DFT results

Within DFT-r2SCAN, TaNb5W4Mo4 in Amm2 is found to have a density of 12.61 g/cm³, a mean distance to the nearest neighbour of 2.730 Å, a lattice constant a of 3.205 Å, a lattice constant b of 4.568 Å, a lattice constant c of 31.76 Å and a mean distance from Ta to its 8 nearest neighbours of 2.816 Å.
Within DFT-r2SCAN, a (0 1 0) slab of monoclinic PbSnSSe in Cm (4.2 Å film) is found to have an ionization energy of 5.35 eV.
Within DFT-HSE06, a (0 0 1) slab of orthorhombic Cs2PdH2 in Pnnm (16.3 Å film) is found to have a distance between the film's outermost nuclei of 13.84 Å and a shortest distance between two atoms of 1.683 Å.
Within DFT-HSE06, Na(Ba) in trigonal Ba2CaS3 in P-3m1 (1 in 8) is found to have a computed widest gap near the Fermi level of 3.123 eV and a computed gap between filled and empty levels of 0.000 eV.